DFT results

When a neutral missing phosphorus atom (site 2 of 2) in monoclinic ZrSc5P6 [C2/m] (36-atom cell, from the pure elements) is calculated with DFT-HSE06 (remark: doubtful: it includes the strain energy of another functional's geometry), the defect formation enthalpy ΔH_f is 3.45 eV.
When a cadmium-on-aluminum substitution in tetragonal ordered Hf3In0.5Al0.5 [P4/mmm] (1 in 4) is calculated with DFT-HSE06, the D(E) averaged from about 0.4 eV below to about 0.4 eV above E_F is 0.671 states/eV per atom.
When a neutral missing sodium atom in rhombohedral BiNaF6 [R-3] (32-atom cell) is calculated with DSH, the net spin magnetic moment per cell is 1 μ_B.
When neutral antisite aluminum on the zinc sublattice in orthorhombic Al2ZnCu3 [Imma] (24-atom cell) is calculated with r2SCAN+D3(BJ), the D(E) averaged from about 0.4 eV below to about 0.4 eV above E_F is 0.190 states/eV per atom.
When the (11-20) surface of Zr4Sn2CN [P-3m1] (6.6 Å film) is calculated with DFT (LDA), the D(E) averaged from about 0.2 eV below to about 0.2 eV above E_F is 0.659 states/eV per atom.
We ran DFT-PBEsol on a neutral Au vacancy (next to 9 Au, 1 La and 4 Zn) in LaAu7Zn5 [C2] (26-atom cell) and found that its D(E) averaged from about 0.4 eV below to about 0.4 eV above E_F is 0.383 states/eV per atom.
We ran r2SCAN+rVV10 on Co3AuSn2 [P-3m1] and found that its net magnetic moment μ is 0.54 μB/atom.
We ran GAM on a neutral interstitial hydrogen atom in orthorhombic AlZr3O [Cmcm] (30-atom cell, from the pure elements) (remark: doubtful: it includes the strain energy of another functional's geometry) and found that its defect formation enthalpy ΔH_f is -0.11 eV.
We ran DFT-HSE06 on a neutral missing arsenic atom (site 3 of 4) in monoclinic Al8P3As4Sb [Pm] (64-atom cell) and found that its calculated width of the largest electronic gap close to E_F is 0.534 eV, its calculated E_LUMO − E_HOMO is 0.534 eV, its net spin magnetic moment per cell is 1 μ_B and its highest spin moment of any atom is 0.181 μ_B.
When monoclinic Bi3CuO6 [P2/m] is calculated with DFT-PBEsol, the Debye temperature from elastic constants is 271.8 K.
When the (100) surface of orthorhombic V5Ge [Cmmm] (10.3 Å film) is calculated with HISS (remark: doubtful: it includes the strain energy of another functional's geometry), the surface energy σ is 2.86 J/m².
We ran DFT-PBEsol on a (110)-oriented film of Ga2AuPt (about 9 Å thick (on the ordered crystal's own axes), with Al for the outermost Ga) and found that its calculated electronic band gap is 0.00 eV.
When Sc3GaAlN5 [Imm2] is calculated with DFT-PBEsol, the heat of formation is -1.44 eV per atom.
When a cadmium-on-tellurium substitution (6-fold site) in rhombohedral Te4O9 [R-3] (1 in 8) is calculated with HSE06+D3(BJ) (remark: doubtful: a missing or small moment may come from starting with too little spin, or none), the calculated width of the largest electronic gap close to E_F is 2.695 eV and the calculated E_LUMO − E_HOMO is 0.000 eV.
When hexagonal Pt2IrY3Mg3 [P-62m] is calculated with MACE-MPA-0 (machine-learned potential), the minimum optical phonon frequency ω_min at the Γ point (imaginary modes negative) is 67.62 1/cm.
When Cs2TeCl4Br2 [I4/mmm] is calculated with PET-OMAD-S (machine-learned potential), the bulk modulus B is 10 GPa.
When orthorhombic GaFe6Ge [Amm2] is calculated with PET-OMat-S (machine-learned potential), the cell volume per atom is 12.1 Å3/atom.
We ran r2SCAN+rVV10 on monoclinic NiTi4Zr3Si8 [Pm] (remark: doubtful: the average over energy may be far from the value at the Fermi level itself, and can even change the other way) and found that its D(E) averaged from about 0.4 eV below to about 0.4 eV above E_F is 0.442 states/eV per atom.
We ran HSE12 on the (110) surface of orthorhombic Cd2Ba [Imma] (4.4 Å film) (remark: doubtful) and found that its calculated electronic band gap is 0.23 eV.
We ran rev-vdW-DF2 on a rhodium-on-tungsten substitution in cubic Al12W [Im-3] (1 in 4) (remark: doubtful: it includes the strain energy of another functional's geometry) and found that its ΔE_sub is -1.70 eV.
When Nb substituting for S in tavorite LiFeSO4F [P-1] (1 in 4) is calculated with DFT-r2SCAN, the ΔE_sub is -4.29 eV.
When the neutral germanium self-interstitial in hexagonal Sn6GeO8 [P6_3mc] (30-atom cell) is calculated with DFT-r2SCAN, the maximum host-atom displacement is 0.046 Å.
When the (010) surface of monoclinic Al3Ag3Co2 [Cm] (4.3 Å film) is calculated with HSE03, the calculated electronic band gap is 0.00 eV.
When Be substituting for Ir in MoIr3 [P63/mmc] (1 in 18) is calculated with DFT-PBEsol, the D(E) averaged from about 0.4 eV below to about 0.4 eV above E_F is 0.624 states/eV per atom.